## ordered LiCl0.75Br0.25 (Cmmm), -1% uniaxial strain parallel to [100]
revPBE results
volume: 19.0 Å³ per atom

## FeNi3 (Fm-3m)
PBE results
formation energy: 0.02 eV per atom